First-principles data

Formula; Case; Method; Remark; Result
low quartz (SiO₂); defect pair of interstitial Cu and Al incorporated on the Si sublattice, charge 0, atom: Cu with 4 O at 1.96 to 2.45 Å, part of the defect; PBEsol ΔSCF on r2SCAN geometries; such values missed their lab check, which had only other elements; ΔEB(Cu 2p) relative to Cu_i (q = +1) -1.41 eV
monoclinic HfO₂; defect pair of interstitial Cu and Ca incorporated on the Hf sublattice, charge -3, atom: Cu with 4 O at 1.97 to 2.42 Å, 4 Hf at 2.56 to 2.81 Å and 1 Ca at 2.58 Å, part of the defect; HSE06 ΔSCF on r2SCAN geometries; such values missed their lab check, which had only other elements; Cu 2p core-level shift with respect to Cu_Hf in the -3 charge state 1.79 eV